SnSi3S4Te4 (P1) | HSE06+D3(BJ) (remark: doubtful: it includes the strain energy of another functional's geometry) | energy of mixing from SiSTe and SnSTe in the P21/c structure 1.092 meV/atom